Calculated properties

At the r²SCAN0 level, Sn2YLaSb2O12 (P31m, no. 157) ((0001) in-plane biaxial strain of +1.5%) shows a calculated bandgap energy of 4.36 eV.